formula, symmetry, case, method, result, lab value
Sc₃Rh₂In₃, "P6̄2m, No. 189", "Zn_In defect, 1/9 substitution", r2SCAN meta-GGA, lattice constant a 7.424 Å; c-axis length 3.260 Å; mean distance between the dopant and its 12 nearest neighbours 3.060 Å; lattice volume change on a per-atom basis -1.178 %, -
SrMgAg, Pnma, -, r2SCAN meta-GGA, lattice constant a 7.761 Å; b 4.772 Å; c-axis length 8.996 Å; crystallographic density D_x 4.382 g/cm³; ⟨d_NN⟩ 2.997 Å; shortest interatomic distance d_min 2.852 Å, -
Na₂MgH₄S₂O₈, "P1̄, No. 2", "As_O defect (site 4 of 4), 1/16 substitution", r²SCAN+D3(BJ), lattice constant a 5.169 Å; b 5.862 Å; c-axis length 7.893 Å; mean distance between the dopant and its 3 nearest neighbours 2.224 Å; lattice volume change on a per-atom basis 7.627 %, -
Cd5ZnS5Te, P3m1, "Ag substituting for Cd (site 3 of 5), 1 in 20", r2SCAN meta-GGA, lattice constant a 4.150 Å; c-axis length 20.73 Å; mean distance between the dopant and its 4 nearest neighbours 2.529 Å; lattice volume change on a per-atom basis -0.417 %, -
HfZr₃P₄, "P3m1, No. 156", -, r2SCAN meta-GGA, lattice constant a 3.698 Å; c-axis length 12.52 Å, -
D019 Fe3Sn, P63/mmc, "Si substituting for Sn, 25% Si", r2SCAN meta-GGA, lattice constant a 5.376 Å; c-axis length 4.308 Å; mean distance between the dopant and its 12 nearest neighbours 2.667 Å; lattice volume change on a per-atom basis -4.692 %, -
KGaH, "C2/m, No. 12", -, r2SCAN meta-GGA, lattice constant a 8.093 Å; b 4.696 Å; c-axis length 7.333 Å, -
TiNbWN₃, "P3m1, No. 156", -, r2SCAN meta-GGA, lattice constant a 2.895 Å; c-axis length 8.488 Å, -
Y₂C₃N₆, "C2/m, No. 12", -, DFT (PBEsol), lattice constant a 14.13 Å; b 3.748 Å; c-axis length 5.209 Å; interaxial angle β in the conventional cell 95.53 deg, -
GdIrIn, "P31m, No. 157", "Mn_Ir defect (next to 6 Gd and 3 In), 1/9 substitution", DFT (PBEsol), lattice constant a 7.443 Å; c-axis length 3.957 Å; mean distance between the dopant and its 9 nearest neighbours 2.984 Å; lattice volume change on a per-atom basis 0.590 %, -
KVH2Cl2, P4/mmm, -, DFT (PBEsol), lattice constant a 3.619 Å; c-axis length 8.065 Å; crystallographic density D_x 2.562 g/cm³; ⟨d_NN⟩ 2.186 Å; average distance d_avg from H to the 2 nearest atoms 1.809 Å, -
TiSi2-type Al₂Ru, -, "chlorine-for-ruthenium substitution, site fraction 1/8", r2SCAN meta-GGA, lattice constant a 4.735 Å; b 8.058 Å; c-axis length 9.004 Å; mean distance between the dopant and its 10 nearest neighbours 2.771 Å; lattice volume change on a per-atom basis 4.134 %, -
BaS3, Aea2, -, HSE06 hybrid DFT, lattice constant a 7.094 Å; b 8.555 Å; c-axis length 7.620 Å; crystallographic density D_x 3.353 g/cm³; ⟨d_NN⟩ 2.336 Å; shortest interatomic distance d_min 2.068 Å, BaS3 (P-421m): density = 3.94 g/cm³
YWN₂, "Pnma, No. 62", -, r2SCAN meta-GGA, lattice constant a 5.714 Å; b 3.190 Å; c-axis length 10.50 Å; crystallographic density D_x 10.44 g/cm³; ⟨d_NN⟩ 2.168 Å; shortest interatomic distance d_min 2.103 Å, -
Ag₂In₂SeTe₃, "C2, No. 5", "I_Te defect (site 1 of 2), 1/12 substitution", r2SCAN meta-GGA, lattice constant a 14.16 Å; b 6.465 Å; c-axis length 6.444 Å; mean distance between the dopant and its 4 nearest neighbours 3.064 Å; lattice volume change on a per-atom basis 1.688 %, -
GeSi₁₅, "R3, No. 146", "Sb_Si defect (site 5 of 7), 1/30 substitution", r2SCAN meta-GGA, lattice constant a 9.493 Å; c-axis length 11.57 Å; mean distance between the dopant and its 4 nearest neighbours 2.604 Å; lattice volume change on a per-atom basis 1.617 %, -